Computed values

Q: What does PET-OMat-S (machine-learned potential) give for In3 Zn2 (P4/mbm, #127)?
A: The lowest q = 0 optical phonon frequency ν_opt (minus sign if imaginary) is 26.78 cm⁻¹.

Q: What does LDA give for a neutral Rh vacancy in LiRhGa2 (Fm-3m) (64-atom cell, from the pure elements) (remark: doubtful: it includes the strain energy of another functional's geometry)?
A: The ΔE_f is 1.95 eV.

Task: estimate the PBEsol result for Hf substituting for Cd in chalcopyrite CdGeP2 (I-42d) (1 in 16) (remark: doubtful: the moment doesn't fit the electron count, so bands are partly filled on this k-mesh).
Answer: total spin magnetic moment of the cell 1.761 μB and largest local spin magnetic moment μ_spin 0.454 μB

Task: estimate the PBEsol result for the point defect Zr_Nb in Mo6 Nb1 Ta1 Ti1 (Fmm2, #42) (1/4 substitution).
Answer: energy of substitution 0.58 eV

Q: What does HSE06 give for the point defect V_Sc[0] in P1 Pt5 Sc1 (P4/mmm, #123) (28-site supercell, all Δμ = 0 relative to the elemental phases) (remark: doubtful: it includes the strain energy of another functional's geometry)?
A: The ΔE_f is 5.74 eV.

Q: What does HSE06 give for the point defect Ti_W in epsilon-ditungsten carbide (1/18 substitution)?
A: The energy of substitution is -2.11 eV.

Task: estimate the mBEEF result for the point defect Cd_Sn[0] (site 1 of 2) in Cd1 O2 Sn1 (Pmm2, #25) (24-site supercell, all Δμ = 0 relative to the elemental phases) (remark: doubtful: it includes the strain energy of another functional's geometry).
Answer: ΔE_f 1.21 eV

Task: estimate the HSE06 result for the point defect V_Cu[0] in Al9 Cu2 Ir1 (P4/mmm, #123) (48-site supercell, all Δμ = 0 relative to the elemental phases) (remark: doubtful: it includes the strain energy of another functional's geometry).
Answer: ΔE_f 0.69 eV

Task: estimate the PBEsol result for Al2 Ga1 La1 O6 (P-1, #2).
Answer: heat of formation -2.85 eV/atom

Task: estimate the r²SCAN result for the point defect Ge_Sn[0] in Ge2 Sn1 Sr2 (P4/mbm, #127) (30-site supercell, all Δμ = 0 relative to the elemental phases) (remark: doubtful: the cell's symmetry or starting geometry may have kept it from a lower structure).
Answer: ΔE_f 0.60 eV

Q: What does MACE-MPA-0 (machine-learned potential) give for the point defect V_O[0] (4-fold site) in K1 La2 O6 Ta1 (R3, #146) (30-site supercell, all Δμ = 0 relative to the elemental phases)?
A: The ΔE_f is 5.79 eV.

Q: What does PBEsol give for the C2 Mg1 S1 Sc4(11-20) surface (P-6m2, #187) (8.4-Å-thick slab)?
A: The surface energy is 1.58 J m-2.

Q: What does r2SCAN+SOC give for the point defect Pt_Pd (site 1 of 2) in Cu1 Mg1 Pd2 (I4/mmm, #139) (1/16 substitution)?
A: The electronic density of states near the Fermi level (within about 0.4 eV) is 0.231 states/eV per atom.

Task: estimate the MS0 result for Sb substituting for Pt (site 1 of 2) in D024 TiPt3 (P63/mmc) (1 in 24) (remark: doubtful: it includes the strain energy of another functional's geometry).
Answer: energy of substitution 2.07 eV

Q: What does HSE06 give for the Al1 Nb1 Ni2(110) surface (P4/mmm, #123) (17.6-Å-thick slab)?
A: The E_vac − E_F is 4.36 eV.

Task: estimate the vdW-DF3-opt2 result for the (10-11) surface of Ta5Ni8 (R-3m) (8.1 Å film).
Answer: E_vac − E_F 4.76 eV

Q: What does r²SCAN give for a neutral W-on-Mo antisite (site 7 of 7) in WMo7N4 (Pmm2) (24-atom cell)?
A: The average outward relaxation of the first-neighbor shell around the defect is -0.014 angstrom and the maximum host-atom displacement is 0.030 angstrom.

Task: estimate the r²SCAN result for the Ni3 Sn1(001) surface (Pmmn, #59) (13.5-Å-thick slab).
Answer: surface energy 1.44 J m-2

Q: What does HSE06 give for the (001) surface of Rb3Cd2Cl7 (I4/mmm) (13.1 Å film)?
A: The electron affinity (EA) is 2.98 eV.

Task: estimate the PBEsol result for the Pd1 S1 Sn1(010) surface (Pca2₁, #29) (6.1-Å-thick slab).
Answer: surface energy 1.03 J m-2

Q: What does vdW-DF3-opt1 give for the point defect W_Zr in Al1 O6 Sr2 Zr1 (Fm-3m, #225) (1/4 substitution) (remark: doubtful: it includes the strain energy of another functional's geometry)?
A: The energy of substitution is -1.04 eV.

Q: What does HSE06+D3(BJ) give for the point defect Ge_As in As2 Bi4 S3 (P-3m1, #164) (1/8 substitution)?
A: The energy of substitution is 1.45 eV.

Q: What does PET-OMat-S (machine-learned potential) give for Al1 As2 In2 Sb1 (Cm, #8)?
A: The heat of formation is -0.22 eV/atom.

Q: What does HSE06 give for Sc3 Si2 Zn4 (P-62m, #189)?
A: The calculated energy gap is 0.00 eV.

Q: What does r2SCAN+D3(BJ) give for a sheet of TaMo3ReS10 (Cm) (1 layer)?
A: The average nearest-neighbor distance ⟨d_NN⟩ is 2.400 angstrom, the z_max − z_min of the atomic positions is 3.162 angstrom, the a-axis lattice constant is 3.192 angstrom and the unit cell dimension b is 27.54 angstrom.

Task: estimate the PBEsol result for Ge substituting for Ga (4-fold site) in CaCoGa4 (Cmcm) (12.5% Ge).
Answer: electronic density of states near the Fermi level (within about 0.4 eV) 0.440 states/eV per atom

Task: estimate the r²SCAN result for the point defect P_Se in Mo2 S1 Se1 Te2 (P1, #1) (1/6 substitution) (remark: doubtful).
Answer: total spin magnetic moment of the cell 0.500 μB and largest local spin magnetic moment μ_spin 0.055 μB

Task: estimate the N12-SX result for the Cs1 Rb1 Se4 Y2(11-20) surface (P-6m2, #187) (10.4-Å-thick slab).
Answer: calculated energy gap 2.75 eV

Q: What does PET-MAD-S 1.6 (machine-learned potential) give for In6 Rh5 (Immm, #71)?
A: The V/N is 17.7 Å³/atom.

Task: estimate the HSE06 result for a sheet of Pb2Bi2S5 (P-3m1) (2 layers).
Answer: electron affinity (EA) 5.12 eV

Task: estimate the PBEsol result for the Al1 C2 Ru1 Zr4(11-20) surface (P-6m2, #187) (4.9-Å-thick slab).
Answer: calculated energy gap 0.00 eV

Task: estimate the LDA result for the Ca1 Ga2 Sr1(010) surface (Amm2, #38) (6.2-Å-thick slab) (remark: doubtful: it includes the strain energy of another functional's geometry).
Answer: surface energy 0.85 J m-2